BaHgO2(11-20) surface [R-3m], 6.3 Å thin film / HSE06@PBE / conduction band minimum below the vacuum level: 1.71 eV
CsCdF3 [R-3m], Sr substituting for Cs, under +3% of biaxial strain in the (111) plane (on the ordered crystal's own axes), 1 in 8 / PET-OMat-S (machine-learned potential) / substitutional energy: -1.79 eV